Simulation summary

According to transition-state theory on HSE06-D3(BJ)//r2SCAN+rVV10, tris(acetylacetonato)ruthenium adsorbed on a full inhibitor layer of (dimethylamino)trimethylsilane (bound by SiMe3(NMe2) + H* → SiC3H9* + C2H7N; 2.8 per nm²) on OH-terminated amorphous SiO2 (4.1 OH nm⁻²) (1.45 nm² of surface per supercell) (remark: not checked against measurements; crowded by its periodic images; one patch of a glass that a learned potential made; the slab has a lower form; with estimated vibrations) has an Arrhenius activation energy of molecular desorption at 250 °C of 0.85 eV, a base-10 logarithm of the rate constant for desorption of the intact molecule in s⁻¹ at 150 °C of 9.1, a base-10 logarithm of the rate constant for desorption of the intact molecule in s⁻¹ at 250 °C of 11.1 and a base-10 logarithm of the rate constant for desorption of the intact molecule in s⁻¹ at 350 °C of 12.4.